Relaxed structures from a DFT study of interstitial H at the Sb core of the 90° Shockley partial in GaSb (F-43m)

They can include metastable forms and reference structures, such as a clean host or a free molecule. Learned potentials proposed many of the starting structures, and made any amorphous part.

The defect in the dipole's cell (Ga288HSb288, charge -3), relaxed in r2SCAN:
577
Lattice="21.2393 -21.3152 0.0118 23.7565 21.3152 -0.032 0 0 17.3492" pbc="T T T"
Sb 22.115 -18.209 0.031
Ga 24.587 -17.307 0.023
Sb 16.964 -14.655 0.014
Sb 24.484 -14.649 0.014
Ga 19.471 -13.762 0.018
Ga 26.95 -13.709 0.005
Sb 11.879 -11.118 0.017
Sb 19.441 -11.097 0.013
Sb 26.922 -11.067 0.001
Ga 21.95 -10.21 0.009
Sb 21.987 -7.551 0.011
Ga 16.982 -6.656 0.004
Ga 24.496 -6.653 0.005
Ga 31.934 -6.681 0.004
Ga 9.309 -6.626 0.017
Sb 9.22 -3.959 0.022
Sb 17.105 -3.993 -0.001
Sb 24.619 -3.996 0.01
Sb 31.978 -4.038 -0.009
Ga 4.165 -3.101 0.026
Ga 19.658 -3.116 0.007
Ga 27.131 -3.09 -0.005
Sb 20.004 -0.468 0.007
Sb 41.423 -0.474 -0.018
Ga 22.521 0.446 -0.001
Sb 38.339 3.04 -0.001
Sb 22.842 3.096 -0.002
Sb 15.506 3.235 -0.001
Ga 33.062 3.891 -0.014
Ga 25.368 4.002 -0.009
Ga 40.832 3.996 0
Ga 17.985 4.053 -0.001
Sb 33.084 6.592 -0.022
Sb 18.061 6.684 -0.007
Sb 25.493 6.662 -0.006
Ga 35.622 7.493 -0.015
Ga 20.547 7.559 -0.006
Ga 28.015 7.551 -0.011
Sb 20.578 10.202 -0.008
Sb 28.06 10.215 -0.01
Ga 15.622 11.029 -0.012
Ga 23.064 11.104 -0.009
Ga 30.578 11.103 -0.011
Sb 15.609 13.653 -0.006
Sb 23.036 13.756 -0.01
Sb 30.558 13.771 -0.013
Ga 25.525 14.656 -0.009
Sb 25.432 17.311 -0.009
Ga 20.433 18.176 -0.023
Ga 34.489 -3.274 0.076
Sb 3.811 -0.444 0.125
Ga 8.605 0.433 0.083
Ga 1.279 0.453 0.079
Ga 14.935 0.676 0.348
Sb 35.027 -0.689 0.424
Ga 12.651 0.667 1.347
Sb 37.628 -0.655 1.93
Sb 13.23 -3.869 2.005
Sb 11.867 3.158 2.026
Sb 30.627 -11.079 2.144
Ga 13.175 -6.56 2.097
Ga 38.045 -3.264 2.133
Ga 15.857 -3.054 2.146
Sb 31.052 -0.459 2.116
Ga 26.25 0.459 2.145
Ga 29.174 3.979 2.137
Ga 7.027 4.064 2.128
Ga 14.278 4.151 2.133
Sb 29.277 6.653 2.149
Ga 9.413 7.608 2.098
Sb 21.674 17.281 2.15
Sb 18.363 -18.215 2.2
Ga 20.852 -17.308 2.199
Sb 20.737 -14.652 2.186
Sb 28.188 -14.611 2.156
Ga 15.637 -13.826 2.183
Ga 23.231 -13.759 2.18
Sb 15.643 -11.13 2.174
Sb 23.2 -11.102 2.175
Ga 33.123 -10.251 2.16
Ga 10.623 -10.18 2.188
Ga 18.165 -10.225 2.184
Ga 25.69 -10.193 2.174
Sb 33.117 -7.624 2.168
Sb 10.638 -7.478 2.18
Sb 18.21 -7.548 2.191
Sb 25.727 -7.542 2.172
Ga 35.624 -6.865 2.198
Ga 20.739 -6.667 2.183
Ga 28.224 -6.648 2.161
Sb 35.63 -4.259 2.217
Sb 5.469 -3.969 2.201
Sb 20.868 -4.003 2.192
Sb 28.331 -3.995 2.165
Ga 23.398 -3.099 2.179
Ga 30.837 -3.119 2.172
Ga 7.974 -3.021 2.237
Sb 16.403 -0.436 2.244
Sb 23.702 -0.448 2.183
Ga 18.893 0.438 2.204
Ga 33.526 0.434 2.238
Ga 42.514 0.449 2.186
Sb 34.237 3.018 2.215
Sb 4.595 3.103 2.18
Sb 19.139 3.095 2.17
Sb 26.609 3.107 2.153
Ga 36.909 3.801 2.165
Ga 21.636 3.994 2.171
Sb 36.87 6.527 2.155
Sb 21.758 6.651 2.164
Sb 14.346 6.761 2.163
Ga 31.822 7.52 2.152
Ga 16.846 7.556 2.164
Ga 24.259 7.555 2.163
Sb 16.859 10.183 2.163
Sb 24.306 10.215 2.162
Sb 31.859 10.21 2.152
Ga 19.336 11.079 2.159
Ga 26.811 11.114 2.161
Sb 19.303 13.72 2.154
Sb 26.794 13.777 2.162
Ga 21.774 14.631 2.156
Ga 29.302 14.681 2.164
Ga 24.137 18.192 2.154
Sb 23.79 20.849 2.181
Ga 5.108 0.462 2.272
Sb 7.695 -0.355 2.427
Sb 12.666 -0.382 3.875
Ga 12.083 -2.979 4.228
H 36.04 -0.241 4.171
Ga 10.666 4.117 4.225
Sb 10.652 6.744 4.249
Sb 24.48 -14.649 4.348
Ga 26.958 -13.746 4.339
Sb 19.433 -11.124 4.346
Sb 26.92 -11.096 4.338
Ga 14.383 -10.184 4.333
Ga 21.944 -10.226 4.344
Ga 29.403 -10.204 4.32
Sb 21.991 -7.565 4.343
Sb 29.416 -7.565 4.332
Sb 14.408 -7.484 4.306
Ga 24.497 -6.653 4.34
Ga 31.908 -6.724 4.337
Sb 31.959 -4.088 4.347
Sb 39.236 -4.092 4.341
Sb 24.627 -3.997 4.339
Ga 27.14 -3.09 4.337
Sb 41.238 -0.495 4.295
Sb 27.424 -0.439 4.33
Ga 29.942 0.469 4.329
Sb 38.261 2.981 4.333
Sb 15.428 3.1 4.277
Sb 22.853 3.097 4.337
Sb 30.383 3.104 4.337
Sb 8.202 3.231 4.33
Ga 40.776 3.945 4.328
Ga 17.917 3.977 4.333
Ga 25.381 4.004 4.329
Sb 18.034 6.63 4.332
Sb 33.056 6.626 4.343
Sb 25.508 6.668 4.328
Ga 20.522 7.529 4.332
Ga 35.612 7.47 4.332
Ga 13.125 7.61 4.33
Ga 28.033 7.562 4.322
Sb 13.12 10.23 4.33
Sb 20.561 10.181 4.329
Sb 28.086 10.235 4.324
Ga 15.629 11.025 4.341
Ga 23.048 11.088 4.33
Ga 30.61 11.142 4.323
Sb 23.017 13.743 4.328
Sb 30.624 13.831 4.323
Ga 18.065 14.588 4.326
Ga 25.505 14.64 4.326
Sb 25.399 17.295 4.325
Ga 20.427 18.179 4.317
Sb 22.122 -18.208 4.362
Ga 24.596 -17.301 4.359
Sb 16.935 -14.7 4.351
Ga 19.448 -13.79 4.353
Sb 11.876 -11.135 4.352
Ga 16.952 -6.623 4.357
Ga 9.393 -6.509 4.357
Sb 17.042 -3.948 4.368
Sb 9.422 -3.796 4.363
Ga 34.461 -3.337 4.382
Ga 4.124 -3.116 4.355
Ga 19.616 -3.097 4.354
Sb 34.419 -0.692 4.423
Sb 3.764 -0.457 4.363
Sb 19.96 -0.448 4.433
Ga 38.622 0.311 4.372
Ga 15.149 0.426 4.394
Ga 22.502 0.447 4.376
Ga 1.249 0.451 4.355
Ga 32.975 3.95 4.378
Sb 15.616 13.641 4.358
Ga 8.803 0.668 4.698
Ga 11.081 0.659 5.7
Sb 11.817 3.15 6.373
Ga 9.423 7.589 6.437
Sb 18.337 -18.235 6.526
Ga 20.832 -17.325 6.525
Sb 20.728 -14.664 6.522
Sb 28.185 -14.605 6.522
Ga 15.625 -13.835 6.515
Ga 23.224 -13.767 6.518
Sb 15.64 -11.139 6.495
Sb 23.193 -11.107 6.514
Sb 30.632 -11.09 6.482
Ga 10.621 -10.188 6.52
Ga 18.163 -10.239 6.511
Ga 25.685 -10.196 6.503
Ga 33.117 -10.228 6.505
Sb 18.217 -7.566 6.505
Sb 33.117 -7.605 6.51
Sb 10.635 -7.487 6.522
Sb 25.721 -7.543 6.509
Ga 35.613 -6.804 6.526
Ga 20.743 -6.677 6.508
Ga 13.169 -6.566 6.495
Ga 28.218 -6.645 6.502
Sb 5.44 -4.005 6.51
Sb 20.875 -4.016 6.505
Sb 28.327 -3.993 6.51
Sb 13.218 -3.872 6.484
Ga 38.061 -3.18 6.528
Ga 7.932 -3.052 6.508
Ga 23.405 -3.109 6.507
Ga 30.829 -3.109 6.52
Sb 23.732 -0.459 6.517
Sb 31.093 -0.458 6.514
Ga 42.474 0.421 6.479
Ga 26.241 0.468 6.505
Sb 34.229 2.982 6.529
Sb 4.592 3.115 6.516
Sb 19.115 3.083 6.508
Sb 26.596 3.115 6.508
Ga 36.885 3.775 6.522
Ga 14.301 4.013 6.462
Ga 21.627 3.979 6.503
Ga 29.147 4.004 6.514
Ga 7.035 4.075 6.524
Sb 36.865 6.509 6.499
Sb 21.753 6.641 6.5
Sb 14.327 6.662 6.48
Sb 29.266 6.67 6.503
Ga 16.818 7.522 6.5
Ga 24.258 7.541 6.499
Ga 31.807 7.542 6.515
Sb 16.848 10.159 6.511
Sb 24.302 10.201 6.496
Sb 31.851 10.223 6.502
Ga 19.327 11.067 6.498
Ga 26.807 11.095 6.495
Sb 19.298 13.711 6.499
Sb 26.781 13.756 6.491
Ga 21.767 14.636 6.495
Ga 29.285 14.651 6.487
Sb 21.67 17.289 6.495
Ga 24.135 18.201 6.493
Sb 23.803 20.862 6.492
Sb 35.642 -4.197 6.559
Ga 15.809 -3.013 6.56
Sb 37.539 -0.612 6.621
Sb 7.348 -0.435 6.613
Ga 18.659 0.443 6.594
Ga 4.87 0.453 6.562
Sb 16.057 -0.351 6.746
Ga 33.64 0.347 6.71
Sb 11.077 -0.412 8.204
Ga 29.41 -10.19 8.649
Sb 14.442 -7.537 8.639
Ga 11.715 -3.008 8.553
Ga 10.68 4.098 8.56
Sb 10.643 6.725 8.605
Ga 13.127 7.575 8.642
Sb 13.123 10.202 8.647
Sb 22.113 -18.214 8.693
Ga 24.584 -17.309 8.69
Sb 16.941 -14.684 8.685
Sb 24.483 -14.652 8.685
Ga 19.45 -13.778 8.688
Ga 26.948 -13.711 8.677
Sb 11.874 -11.133 8.69
Sb 19.43 -11.111 8.685
Sb 26.92 -11.069 8.674
Ga 14.393 -10.221 8.667
Ga 21.941 -10.218 8.682
Sb 21.981 -7.557 8.684
Sb 29.434 -7.548 8.664
Ga 16.979 -6.661 8.676
Ga 24.489 -6.657 8.679
Ga 31.926 -6.681 8.675
Ga 9.308 -6.627 8.691
Sb 39.23 -4.109 8.7
Sb 9.219 -3.96 8.695
Sb 17.104 -3.997 8.672
Sb 24.612 -4 8.683
Sb 32 -4.043 8.682
Ga 34.48 -3.179 8.703
Ga 4.16 -3.102 8.693
Ga 19.656 -3.119 8.68
Ga 27.122 -3.093 8.679
Sb 20.005 -0.471 8.681
Sb 41.355 -0.49 8.681
Sb 27.396 -0.441 8.689
Ga 38.813 0.295 8.738
Ga 1.258 0.445 8.716
Ga 22.523 0.445 8.675
Ga 29.913 0.452 8.679
Sb 38.29 2.958 8.675
Sb 8.264 3.112 8.661
Sb 22.843 3.095 8.677
Sb 30.387 3.088 8.68
Sb 15.509 3.235 8.675
Ga 32.995 3.918 8.708
Ga 25.37 3.999 8.683
Ga 40.771 3.961 8.659
Ga 17.989 4.051 8.676
Sb 33.059 6.606 8.683
Sb 18.063 6.683 8.673
Sb 25.495 6.659 8.674
Ga 28.019 7.546 8.681
Ga 35.607 7.473 8.666
Ga 20.549 7.561 8.669
Sb 20.577 10.205 8.668
Sb 28.06 10.211 8.671
Ga 15.616 11.047 8.676
Ga 23.064 11.104 8.664
Ga 30.579 11.095 8.678
Sb 15.595 13.672 8.693
Sb 23.032 13.757 8.662
Sb 30.558 13.765 8.666
Ga 18.062 14.579 8.675
Ga 25.521 14.655 8.661
Sb 25.425 17.31 8.657
Ga 20.419 18.173 8.669
Sb 34.993 -0.598 8.751
Sb 3.797 -0.446 8.779
Ga 8.607 0.432 8.753
Ga 14.937 0.676 9.021
Ga 12.652 0.668 10.02
Sb 13.229 -3.869 10.678
Sb 11.868 3.16 10.7
Sb 28.188 -14.611 10.828
Ga 23.231 -13.76 10.849
Sb 15.646 -11.127 10.846
Sb 23.198 -11.103 10.846
Sb 30.631 -11.077 10.814
Ga 25.688 -10.195 10.846
Ga 33.131 -10.249 10.826
Sb 33.127 -7.625 10.828
Sb 25.723 -7.545 10.845
Ga 28.219 -6.652 10.834
Ga 13.174 -6.561 10.768
Sb 28.33 -4.002 10.838
Ga 15.857 -3.054 10.819
Ga 30.828 -3.108 10.845
Sb 31.125 -0.464 10.822
Ga 42.557 0.448 10.824
Sb 4.592 3.104 10.848
Sb 19.139 3.091 10.845
Ga 36.918 3.802 10.833
Ga 21.636 3.992 10.849
Ga 7.026 4.063 10.798
Ga 14.278 4.153 10.807
Sb 36.879 6.527 10.83
Sb 21.759 6.649 10.838
Sb 14.346 6.763 10.837
Ga 9.414 7.611 10.769
Ga 16.844 7.561 10.841
Ga 24.259 7.556 10.841
Sb 16.857 10.19 10.843
Sb 24.306 10.215 10.836
Sb 31.861 10.2 10.847
Ga 19.338 11.077 10.841
Ga 26.81 11.117 10.838
Sb 19.307 13.715 10.841
Sb 26.793 13.779 10.834
Ga 21.776 14.632 10.832
Ga 29.301 14.684 10.838
Sb 21.681 17.279 10.828
Ga 24.142 18.191 10.826
Sb 23.818 20.849 10.837
Sb 18.362 -18.218 10.85
Ga 20.847 -17.309 10.857
Sb 20.739 -14.653 10.852
Ga 15.638 -13.821 10.856
Ga 10.622 -10.182 10.861
Ga 18.167 -10.221 10.857
Sb 10.637 -7.479 10.852
Sb 18.21 -7.546 10.864
Ga 35.603 -6.752 10.871
Ga 20.739 -6.666 10.856
Sb 35.614 -4.133 10.89
Sb 5.467 -3.966 10.87
Sb 20.866 -4.003 10.866
Ga 23.395 -3.1 10.855
Ga 38.046 -3.124 10.858
Ga 7.973 -3.02 10.908
Sb 37.517 -0.547 10.872
Sb 16.401 -0.437 10.919
Sb 23.679 -0.446 10.875
Ga 33.737 0.303 10.909
Ga 18.893 0.435 10.879
Ga 5.101 0.462 10.931
Ga 26.213 0.462 10.867
Sb 34.283 2.961 10.859
Sb 26.606 3.107 10.855
Ga 29.176 3.979 10.871
Sb 29.277 6.651 10.851
Ga 31.827 7.505 10.871
Sb 7.691 -0.354 11.093
Sb 12.663 -0.382 12.548
Ga 12.082 -2.98 12.902
Ga 38.9 0.408 12.873
Ga 10.664 4.12 12.899
Sb 10.652 6.749 12.922
Sb 22.116 -18.206 13.028
Ga 24.591 -17.305 13.029
Sb 16.971 -14.662 13.018
Sb 24.477 -14.653 13.019
Ga 19.475 -13.767 13.021
Ga 26.954 -13.756 13.011
Sb 11.879 -11.127 13.024
Sb 19.448 -11.105 13.019
Sb 26.911 -11.109 13.01
Ga 14.389 -10.176 13.003
Ga 21.955 -10.215 13.017
Ga 29.393 -10.226 12.991
Sb 21.996 -7.557 13.017
Sb 29.397 -7.595 13.002
Sb 14.409 -7.479 12.978
Ga 31.893 -6.784 12.994
Ga 24.5 -6.651 13.014
Ga 16.955 -6.619 13.03
Ga 9.393 -6.507 13.031
Sb 31.916 -4.171 12.999
Sb 39.245 -4.072 13.01
Sb 24.628 -3.998 13.014
Sb 17.043 -3.945 13.042
Sb 9.42 -3.794 13.036
Ga 4.13 -3.112 13.028
Ga 19.617 -3.097 13.03
Ga 27.137 -3.095 13.009
Sb 3.779 -0.452 13.033
Sb 41.415 -0.468 13.003
Sb 27.436 -0.449 13.018
Ga 29.977 0.388 13.027
Ga 1.269 0.457 13.017
Sb 30.435 3.041 13.032
Sb 38.337 3.045 12.995
Sb 15.424 3.1 12.951
Sb 22.848 3.098 13.019
Sb 8.199 3.234 13.003
Ga 17.914 3.973 13.006
Ga 25.374 4.009 13.017
Ga 40.827 3.99 12.987
Sb 18.033 6.625 13.003
Sb 33.09 6.555 13.043
Sb 25.504 6.673 13.009
Ga 20.523 7.522 13.007
Ga 35.623 7.482 12.996
Ga 13.126 7.617 13.004
Ga 28.027 7.572 13.007
Sb 13.122 10.239 13.003
Sb 20.566 10.171 13.002
Sb 28.084 10.243 13.003
Ga 15.623 11.06 13.009
Ga 23.05 11.088 13.004
Ga 30.61 11.149 13.003
Sb 15.608 13.686 13.014
Sb 23.024 13.742 13
Sb 30.623 13.837 12.999
Ga 18.07 14.605 13.007
Ga 25.51 14.643 13
Sb 25.407 17.298 12.997
Ga 20.444 18.188 12.998
Ga 34.37 -3.279 13.059
Sb 19.951 -0.447 13.113
Ga 15.146 0.426 13.068
Ga 22.487 0.449 13.064
Ga 33.071 3.838 13.055
Sb 33.991 -0.682 13.382
Ga 8.796 0.669 13.369
Ga 11.075 0.659 14.373
Sb 11.812 3.151 15.047
Ga 30.792 -3.145 15.143
Sb 31.353 -0.576 15.059
Sb 37.819 -0.486 15.076
Ga 14.297 4.015 15.137
Ga 9.424 7.591 15.113
Sb 18.363 -18.213 15.201
Ga 20.852 -17.312 15.203
Sb 20.74 -14.653 15.197
Sb 28.184 -14.603 15.197
Ga 15.693 -13.764 15.183
Ga 23.233 -13.763 15.193
Sb 15.67 -11.089 15.169
Sb 23.195 -11.106 15.189
Sb 30.635 -11.087 15.156
Ga 10.623 -10.183 15.192
Ga 18.19 -10.208 15.185
Ga 25.685 -10.203 15.177
Ga 33.123 -10.223 15.183
Sb 25.716 -7.553 15.184
Sb 33.122 -7.599 15.183
Sb 10.636 -7.483 15.197
Sb 18.23 -7.544 15.181
Ga 35.618 -6.78 15.197
Ga 20.755 -6.664 15.184
Ga 28.212 -6.669 15.174
Ga 13.17 -6.564 15.169
Sb 35.598 -4.157 15.21
Sb 5.44 -3.997 15.187
Sb 20.883 -4.007 15.181
Sb 28.306 -4.026 15.181
Sb 13.217 -3.871 15.158
Ga 38.005 -3.154 15.155
Ga 23.412 -3.104 15.183
Ga 7.934 -3.049 15.185
Ga 15.808 -3.013 15.235
Sb 23.735 -0.455 15.195
Ga 4.867 0.456 15.244
Ga 26.246 0.465 15.176
Ga 42.6 0.459 15.166
Sb 34.519 3.01 15.229
Sb 4.586 3.118 15.192
Sb 19.109 3.082 15.183
Sb 26.613 3.113 15.179
Ga 21.619 3.979 15.179
Ga 29.175 3.997 15.163
Ga 37.038 3.952 15.173
Ga 7.032 4.075 15.199
Sb 21.75 6.639 15.176
Sb 36.943 6.628 15.167
Sb 14.324 6.665 15.155
Sb 29.274 6.665 15.172
Ga 16.816 7.523 15.166
Ga 24.251 7.546 15.174
Ga 31.818 7.53 15.172
Sb 16.849 10.16 15.168
Sb 24.301 10.205 15.171
Sb 31.858 10.217 15.17
Ga 19.332 11.057 15.167
Ga 26.804 11.104 15.169
Sb 19.314 13.699 15.159
Sb 26.781 13.763 15.167
Ga 21.78 14.634 15.169
Ga 29.285 14.66 15.161
Sb 21.693 17.287 15.165
Ga 24.157 18.202 15.173
Sb 23.884 20.869 15.188
Sb 7.346 -0.432 15.291
Ga 18.651 0.442 15.272
Sb 16.051 -0.351 15.422
Ga 35.335 0.427 15.354
Sb 11.075 -0.411 16.879
Ga 11.716 -3.007 17.229
Ga 30.038 0.426 17.203
Ga 10.678 4.098 17.236
Ga 14.401 -10.211 17.344
Ga 29.414 -10.19 17.326
Sb 14.445 -7.529 17.316
Sb 29.439 -7.547 17.341
Sb 39.242 -4.106 17.3
Sb 27.472 -0.447 17.314
Ga 38.931 0.413 17.258
Sb 8.262 3.113 17.337
Sb 30.444 3.076 17.31
Sb 10.642 6.726 17.282
Ga 13.125 7.577 17.32
Sb 13.121 10.205 17.327
Ga 18.073 14.573 17.318
